LaPb2TaO6 in C2/m / PBE (remark: doubtful: it includes the strain energy of another functional's geometry) / formation energy -2.28 eV per atom
iron tin lead silicide Fe6SnPb2Si3 in P3m1 / PET-OMat-S (machine-learned potential) / formation energy 0.04 eV per atom
HfGeSi2O8 in Immm / r²SCAN / formation energy -2.75 eV per atom
Ag3SBr in R32 / MS2 (remark: doubtful: it includes the strain energy of another functional's geometry) / formation energy -0.06 eV per atom